DFT results

Calculations on an Y dopant on a Sr site in monoclinic SrRh₂As₂ in P2₁/c, No. 14 (1 out of 8) with r2SCAN yield a substitution energy of 0.37 eV.
Experiment gives bulk ZrS (NaCl type, Fm-3m) a band gap of 0 eV (a metal, no gap). Calculations on the (100) facet of tetragonal ZrS in P4/nmm, No. 129 (film thickness 5.4 Å) with MS1 yield a calculated VBM–CBM gap of 0.00 eV.